Ti6InBi [Pm-3] was studied in DFT-r2SCAN, where its mass density equals 6.78 g/cm3, its decomposition energy ΔEd (compound minus competing phases) equals -1 meV/atom, its cohesion energy equals 4.29 eV/atom and its DOS at EF equals 0.69 per eV per atom.

Within r2SCAN+U, VLiSi2O6 [C2/c, monoclinic] is found to have a mass density of 3.36 g/cm3 and a decomposition energy ΔEd (compound minus competing phases) of -14 meV/atom.

YLa3Se6 [R-3, rhombohedral] was studied in r2SCAN+rVV10, where its mass density equals 5.03 g/cm3, its decomposition energy ΔEd (compound minus competing phases) equals 79 meV/atom and its cohesion energy equals 5.57 eV/atom.

ScSe2 [C2/m] was studied in DFT-r2SCAN, where its mass density equals 4.59 g/cm3, its decomposition energy ΔEd (compound minus competing phases) equals 58 meV/atom and its cohesion energy equals 4.61 eV/atom.

Within r2SCAN+U, Cu2Ge3O8 [C2/m] is found to have a mass density of 5.87 g/cm3 and a decomposition energy ΔEd (compound minus competing phases) of 61 meV/atom.

Within DFT-r2SCAN, Y3As2Te [I4/mmm, tetragonal] is found to have a mass density of 5.75 g/cm3, a decomposition energy ΔEd (compound minus competing phases) of 59 meV/atom, a cohesion energy of 5.13 eV/atom and a DOS at EF of 0.27 per eV per atom.

Within DFT-r2SCAN, RuMo2V3 [Cmmm, orthorhombic] is found to have a mass density of 8.84 g/cm3, a decomposition energy ΔEd (compound minus competing phases) of 3 meV/atom, a cohesion energy of 5.52 eV/atom and a DOS at EF of 0.55 per eV per atom.

AuCaP [P63/mmc, hexagonal] was studied in DFT-r2SCAN, where its mass density equals 7.14 g/cm3, its decomposition energy ΔEd (compound minus competing phases) equals -86 meV/atom, its cohesion energy equals 3.98 eV/atom and its DOS at EF equals 0.05 per eV per atom.

Measurements on MnCu2SiS4 (orthorhombic, Pmn21) find a density of 3.8 g/cm³. MnCu2SiS4 [I-4, tetragonal] was studied in DFT-r2SCAN, where its mass density equals 3.82 g/cm3, its decomposition energy ΔEd (compound minus competing phases) equals 5 meV/atom and its cohesion energy equals 4.15 eV/atom.

Within DFT-r2SCAN, Ir5Ta4 [Immm, orthorhombic] is found to have a mass density of 19.68 g/cm3, a decomposition energy ΔEd (compound minus competing phases) of 29 meV/atom, a cohesion energy of 8.14 eV/atom and a DOS at EF of 0.40 per eV per atom.

Within DFT-HSE06, Ga8BiAs7 [F-43m] is found to have a mass density of 5.59 g/cm3 and a decomposition energy ΔEd (compound minus competing phases) of 34 meV/atom.

Within DFT-r2SCAN, Ba5Sb2O2 [Ima2, orthorhombic] is found to have a mass density of 5.04 g/cm3, a decomposition energy ΔEd (compound minus competing phases) of 23 meV/atom and a cohesion energy of 4.30 eV/atom.

MgCu2SiTe4 [I-42m, tetragonal] was studied in DFT-r2SCAN, where its mass density equals 5.16 g/cm3, its decomposition energy ΔEd (compound minus competing phases) equals 24 meV/atom and its cohesion energy equals 3.25 eV/atom.

Within DFT-r2SCAN, Ag3Mg4 [I4/mmm, tetragonal] is found to have a mass density of 5.39 g/cm3, a decomposition energy ΔEd (compound minus competing phases) of 2 meV/atom, a cohesion energy of 2.40 eV/atom and a DOS at EF of 0.27 per eV per atom.

In the lab, Sb2S3 (Pnma) shows a density of 4.64 g/cm³ (orthorhombic) and a cohesive energy of 3.12 eV per atom (heats of formation). stibnite (antimony sulfide) was studied in r2SCAN+rVV10, where its mass density equals 4.57 g/cm3, its decomposition energy ΔEd (compound minus competing phases) equals -68 meV/atom and its cohesion energy equals 3.28 eV/atom.

Within r2SCAN+U, CuBa2TeO6 [C2/m, monoclinic] is found to have a mass density of 6.56 g/cm3 and a decomposition energy ΔEd (compound minus competing phases) of -20 meV/atom.

Ga2Mg2S5 [P-3m1, trigonal] was studied in rev-vdW-DF2, where its mass density equals 3.17 g/cm3 and its decomposition energy ΔEd (compound minus competing phases) equals 5 meV/atom.

Os5Y2P2 [P4/mmm, tetragonal] was studied in DFT-r2SCAN, where its mass density equals 13.59 g/cm3, its decomposition energy ΔEd (compound minus competing phases) equals 536 meV/atom, its cohesion energy equals 6.48 eV/atom and its DOS at EF equals 0.79 per eV per atom.

MnRhAl2 [I4/mmm] was studied in DFT-r2SCAN, where its mass density equals 6.44 g/cm3, its decomposition energy ΔEd (compound minus competing phases) equals 53 meV/atom, its cohesion energy equals 4.66 eV/atom and its DOS at EF equals 0.38 per eV per atom.

Within DFT-r2SCAN, Ag5Sc [C2/m, monoclinic] is found to have a mass density of 9.10 g/cm3, a decomposition energy ΔEd (compound minus competing phases) of 62 meV/atom, a cohesion energy of 3.16 eV/atom and a DOS at EF of 0.54 per eV per atom.

hexagonal antiperovskite Ba3SbN was studied in rev-vdW-DF2, where its mass density equals 5.62 g/cm3 and its decomposition energy ΔEd (compound minus competing phases) equals -129 meV/atom.

Within DFT-r2SCAN, BiAsS3 [Pnma, orthorhombic] is found to have a mass density of 5.00 g/cm3, a decomposition energy ΔEd (compound minus competing phases) of 45 meV/atom and a cohesion energy of 3.06 eV/atom.

Within DFT-PBEsol, SrCu2As2 [I4/mmm] is found to have a mass density of 6.58 g/cm3, a decomposition energy ΔEd (compound minus competing phases) of 24 meV/atom and a DOS at EF of 0.40 per eV per atom.

ZnLa3O [Imma, orthorhombic] was studied in DFT-r2SCAN, where its mass density equals 6.56 g/cm3, its decomposition energy ΔEd (compound minus competing phases) equals 16 meV/atom, its cohesion energy equals 4.58 eV/atom and its DOS at EF equals 0.64 per eV per atom.

Within DFT-r2SCAN, NbSbO5 [Cc, monoclinic] is found to have a mass density of 4.76 g/cm3, a decomposition energy ΔEd (compound minus competing phases) of 170 meV/atom and a cohesion energy of 5.32 eV/atom.

Within DFT-r2SCAN, TlICl4 [I4/mcm, tetragonal] is found to have a mass density of 3.95 g/cm3, a decomposition energy ΔEd (compound minus competing phases) of 24 meV/atom and a cohesion energy of 2.05 eV/atom.

Within DFT-r2SCAN, Ti2In2O7 [C2/m, monoclinic] is found to have a mass density of 4.82 g/cm3, a decomposition energy ΔEd (compound minus competing phases) of 33 meV/atom and a cohesion energy of 5.70 eV/atom.

As measured, MnMgF6 (R-3) has a density of 3.39 g/cm³ (LiSbF6 type, X-ray density). Within r2SCAN+U, MnMgF6 [R-3, rhombohedral] is found to have a mass density of 3.43 g/cm3 and a decomposition energy ΔEd (compound minus competing phases) of -85 meV/atom.

Li2Ti3O7 (lithium trititanate) [P21/m, monoclinic] was studied in DFT-r2SCAN, where its mass density equals 3.43 g/cm3, its decomposition energy ΔEd (compound minus competing phases) equals 20 meV/atom and its cohesion energy equals 6.17 eV/atom.

Within DFT-r2SCAN, ZnMg2Se2S [Cc, monoclinic] is found to have a mass density of 3.54 g/cm3, a decomposition energy ΔEd (compound minus competing phases) of 39 meV/atom and a cohesion energy of 3.44 eV/atom.

Within r2SCAN+rVV10, Bi3Ba5F [Pnma, orthorhombic] is found to have a mass density of 6.17 g/cm3, a decomposition energy ΔEd (compound minus competing phases) of -42 meV/atom and a cohesion energy of 3.91 eV/atom.

NiTeO3 (nickel tellurite) [Pnma, orthorhombic] was studied in r2SCAN+U, where its mass density equals 6.63 g/cm3 and its decomposition energy ΔEd (compound minus competing phases) equals 44 meV/atom.